monoclinic B₂InN₆Sc₃ in C2 by DFT-PBEsol (remark: doubtful) => directionally averaged hole effective mass (harmonic mean) 1.626 mₑ
Nb2AsP in Imm2, +1% biaxial strain in the (001) plane by DFT-PBE (remark: without LO-TO splitting) => top zone-centre optical mode 361 cm⁻¹
rhombohedral Ca₂LaO₆Ru in R3̄ by HSE06@PBE => theoretical band gap Eg 2.4 eV
orthorhombic ScTaO₄ (scandium tantalate) in Pnc2, uniaxial [001] strain of -0.8% by DFT-r2SCAN => strain energy Es 0.427 meV per atom, uniaxial stress σ (positive in tension) -1.465 GPa
rhombohedral C₂SiZr in R3m, uniaxial [0001] strain of +1.5% by DFT-r2SCAN (remark: without LO-TO splitting) => top zone-centre optical mode 756 cm⁻¹
rhombohedral ordered InSe₀.₅S₀.₅ in R3m by DFT (LDA) => formation energy -0.6 eV per atom
tetragonal Co₂Fe₃Pd in P4/mmm, lattice parameters set to Fe₃Co₂Ni values by DFT-PBE => average DOS within approximately ±0.2 eV of the Fermi level 0.965 states/eV per atom, spin polarization P close to the Fermi level -73.57 %, maximum atom-resolved spin moment 2.748 μB
monoclinic ordered Sn₀.₇₅Ge₀.₂₅ in C2/c, -2.4% equibiaxial strain in (001) by MACE-MPA-0 (machine-learned potential) => volume 26 Å³/atom